Simulation summary

The (110) face of Cu₂GaY₂ [Cmmm] (11.6 Å thick film) was studied in vdW-DF, where its vacuum work function equals 2.5 eV. Within SevenNet-0+D3(BJ) (machine-learned potential), W3S4Te2 [Cm] is found to have an E_f of -0.7 eV/atom. Within HSE06, the (010) face of Cd₄HgSeTe₄ [Cm] (4.5 Å thick film) is found to have an electron affinity χ of 3.3 eV. Within r2SCAN+rVV10, O₆PbRaTe [P312] is found to have an E_f of -1.7 eV/atom. A neutral Fe-site vacancy (site 1 of 2) in CrFe₃Ta₄ [P4/mmm] (supercell of 32 atoms) was studied in PBEsol, where its density of states within about 0.4 eV of the Fermi energy equals 0.848 states/eV per atom, its near-E_F spin polarization equals 30.76 %, its net μ_spin per cell equals 5.366 Bohr magnetons and its largest on-site spin moment equals 1.000 Bohr magnetons. Zr-site Hf in Al₃FeSi₂Zr₃ [P6̄2m] (doped with 16.7% hafnium) was studied in HSE06, where its density of states within about 0.4 eV of the Fermi energy equals 0.415 states/eV per atom. Within OFR2, Al₃Sc₅ [I4/mmm] is found to have a density of states within about 0.2 eV of the Fermi energy of 0.947 states/eV per atom. The (112̄0) face of HgMgTe₂ [P3m1] (9.2 Å thick film) was studied in rev-vdW-DF2 (remark: doubtful: it includes the strain energy of another functional's geometry), where its surface energy σ equals 0.3 J/m^2. Within PBEsol, AuCr4GaS8 [F-43m] (remark: not the ground state) is found to have a density of states within about 0.4 eV of the Fermi energy of 0.271 states/eV per atom, a near-E_F spin polarization of 73.22 % and a largest on-site spin moment of 2.716 Bohr magnetons. Se-site Bi in tetradymite-type Sb₂SeTe₂ (1/7 substitution) was studied in HSE06+D3(BJ) (remark: doubtful: it includes the strain energy of another functional's geometry), where its substitution energy E_sub equals 1.6 eV. Pd substituting for Ag in Ca3Ag2Al7 [R-3m] (1 in 8) was studied in r2SCAN, where its density of states within about 0.4 eV of the Fermi energy equals 0.370 states/eV per atom. Within OFR2, Si-site Cd in A15 trimolybdenum silicide (doped with 25% cadmium) is found to have a density of states within about 0.4 eV of the Fermi energy of 0.486 states/eV per atom. Within HSE06, a neutral Al vacancy (14-fold site) in CaNi4Al8 [C2/m] (26-atom cell, from the pure elements) (remark: doubtful: it includes the strain energy of another functional's geometry) is found to have a formation energy E_f of 1.9 eV. Neutral In on the Pt site in GaIn₈Pt₃ [Pm3̄m] (supercell of 24 atoms) was studied in r2SCAN, where its average displacement of first-nearest-neighbor atoms away from the defect site equals 0.152 angstrom and its largest host-atom relaxation distance equals 0.152 angstrom. In-site Cd in CrHf₂In [P4/mmm] (1/8 substitution) was studied in PBEsol, where its density of states within about 0.4 eV of the Fermi energy equals 0.779 states/eV per atom. The (112̄0) face of FePd₃ [R3̄m] (4.1 Å thick film) was studied in r2SCAN+rVV10, where its vacuum work function equals 4.6 eV. The (100) face of Ag₂InZn [I4/mmm] (8.3 Å thick film) was studied in GAM, where its density of states within about 0.2 eV of the Fermi energy equals 0.356 states/eV per atom. Within rev-vdW-DF2, Y-site W in YB₆ (yttrium hexaboride) [Pm3̄m] (1/4 substitution) (remark: doubtful: it includes the strain energy of another functional's geometry) is found to have a substitution energy E_sub of 5.9 eV. The (010) surface of Tl2Cu2ZrS4 [C2/m] (5.6 Å film) was studied in PBEsol, where its surface energy σ equals 0.5 J/m^2. La₄SSe₃ [Pm3̄m] was studied in PBEsol, where its density of states within about 0.4 eV of the Fermi energy equals 0.539 states/eV per atom, its G_H equals 37.69 GPa, its modulus of elasticity (Hill average) equals 97.79 GPa, its frequency of the highest optical mode at Γ in the computed cell equals 216.8 1/cm, its excess enthalpy over a mechanical mixture of Fm3̄m LaS and Fm3̄m LaSe equals 14.63 meV per atom and its Poisson's ratio (Voigt–Reuss–Hill average) equals 0.297. Within r2SCAN, the (100) face of BaMg₂O₃ [Immm] (5.3 Å thick film) is found to have an electron affinity χ of 1.7 eV. CaPtGe [P213] was studied in PET-OMat-S (machine-learned potential), where its G_H equals 10.12 GPa, its modulus of elasticity (Hill average) equals 28.93 GPa, its C11 equals 73.41 GPa, its C12 equals 65.64 GPa, its C44 equals 18.78 GPa and its Poisson's ratio (Voigt–Reuss–Hill average) equals 0.429. Within HISS, the (0001) surface of ZrCu3 [P63/mmc] (6.3 Å film) (remark: doubtful: it includes the strain energy of another functional's geometry) is found to have a surface energy σ of 1.8 J/m^2. Within BLYP, AuBiOS [Cmme] is found to have a calculated VBM–CBM gap of 0.0 eV. Mo-site Se (site 2 of 2) in beta′-molybdic anhydride (1/8 substitution) was studied in HSE06 (remark: doubtful: the cell isn't fully relaxed), where its substitution energy E_sub equals 7.3 eV. Hf-site Ti (next to 6 N) in CHf₂N₃Nb₂ [P4/mmm] (1/8 substitution) was studied in PBEsol, where its substitution energy E_sub equals 0.1 eV. Within HSE06, Cl substituting for I (next to 1 Ge) in K2HgGeI6 [R3] (1 in 24) is found to have a cell length a of 8.254 angstrom, a c lattice constant of 24.57 angstrom, a ⟨d_NN⟩ at the dopant site of 2.368 angstrom and a per-atom volume change ΔV/V_0 of -1.004 %. Within HSE06, the (001) face of GdP₅ [P2₁/m] (15.5 Å thick film) is found to have a largest on-site spin moment of 7.074 Bohr magnetons. Within HSE06, the (101) face of AgSr₄ [I4/m] (11.2 Å thick film) (remark: doubtful: it includes the strain energy of another functional's geometry) is found to have a surface energy σ of 0.5 J/m^2. Cl₆CsFrTe [F4̄3m] was studied in LC-ωPBE, where its average volume per atom equals 34 Å3/atom. Within PBEsol, Ti-site Na in rock-salt titanium(IV) carbide [Fm3̄m] (1/16 substitution) is found to have a density of states within about 0.4 eV of the Fermi energy of 0.259 states/eV per atom. A neutral Sr-site vacancy in MgPt₂Si₂Sr [P3̄m1] (supercell of 54 atoms) was studied in OFR2, where its density of states within about 0.4 eV of the Fermi energy equals 0.401 states/eV per atom.